Computed values

According to optB86b-vdW on r²SCAN geometries, Ru diffusing by the vacancy mechanism in Ti3SiC2 (P6_3/mmc) (substitutional on the Si site, paired with V_Si) (remark: the same calculation in r2SCAN missed its lab check; a lower path may be missing) has a diffusion activation energy at constant vacancy concentration of 0.70 eV. According to r²SCAN+rVV10//rev-vdW-DF2, the surface reaction H2* + F* → HF* + H* on the Rh(111) surface (remark: not checked against measurements; the slab's lower magnetic state isn't used) has a reaction energy at infinite separation of the adsorbed species of -0.15 eV. At the ωB97M-V/SMD//B3LYP-D4 level, the aqueous reaction H3PO4 + Zn(OH)(OSn(OH)3)(H2O)2 → Sn(OH)3(OP(O)(OH)2) + Zn(OH)2(H2O)2 (pure water as a continuum only, non-dissociated solutes at 1 mol/L) (remark: checked against only a few measurements) shows a ΔG at 25 °C of -5.5 kJ/mol and an electronic reaction energy of 14.5 kJ/mol. At the transition-state theory on optB88-vdW//r²SCAN+rVV10 level, tricarbonyl(trimethylenemethane)ruthenium adsorbed on a full inhibitor layer of CF3COOH (bound by CF3COOH + NH2* → C2O2F3* + NH3; 3.4 per nm²), less one molecule per cell, on amorphous Si3N4 film surface with NH2 and NH site densities of 4.3 and 4.3 nm⁻², respectively (A = 1.16 nm², P = 10 Pa) (remark: not checked against measurements; one patch of a glass that a learned potential made; the slab has a lower form; with estimated vibrations) shows a log10 of the equilibrium fractional coverage by the intact molecule at 250 °C, ignoring reactions of -5.6. According to r2SCAN, interstitial O in amorphous InGaZnO4 of low density (5.53 g/cm³) (at a site where it rests at charge 0 as a peroxide ion, with O bonded to Ga at 1.99 Å, Zn at 2.10 Å, Zn at 2.43 Å, and O bonded to Zn at 1.98 Å, Zn at 2.01 Å) (remark: a learned potential made the glass; not checked against measurements, and a related check on crystals missed; one site in one model) has a (0/-2) transition level above the valence band of 0.43 eV. According to ωB97X-D3(BJ), the post-reactive complex for Ga(CH3)3 + Zn(C2H5)2 → Ga(C2H5)(CH3)2 + Zn(C2H5)(CH3) (ligand exchange, gas phase) (calculated as a singlet) has a d(Zn–C) for the bond formed by the reaction of 1.99 Å and a Mayer bond order of the Zn–C bond formed in the reaction of 0.94. At the transition-state theory on r²SCAN+rVV10 level, the reaction [CHO2]* + Hf(NMe2)4 → NMe2* + [CHO2]Hf(NMe2)3 (Hf(NMe2)4 = tetrakis(dimethylamido)hafnium) at a full inhibitor layer of HCOOH (bound by HCOOH + OH* → CHO2* + H2O; 4.1 per nm²), less one molecule per cell, on amorphous SiO2 surface with an OH density of 4.1 nm⁻² (A = 1.45 nm², P = 10 Pa) (remark: not checked against measurements; a higher saddle may lie on the way; one patch of a glass that a learned potential made; the slab has a lower form; with estimated vibrations) shows a log10 of the frequency factor for reaction of the adsorbed molecule in s⁻¹ at 250 °C of 13.1 and a log10 of the first-order rate constant for reaction of the adsorbed species, in s⁻¹, at 250 °C of 4.4. At the r²SCAN on HSE06 geometries level, F in an interstitial position complexed with F in an interstitial position (F_i–F_i) in 4H-SiC (4H polytype, charge -1, spin 1/2, about Cs symmetry, nucleus: Si with 4 C at 1.89 Å, 3.04 Å from the atom with the most spin) (remark: this charge is never the stable one; the isotropic part lacks core polarization) shows a ²⁹Si isotropic hf coupling (A_xx + A_yy + A_zz)/3 of -14.8 MHz and a ²⁹Si anisotropic hyperfine parameter b (with A∥ = a + 2b) of -0.76 MHz.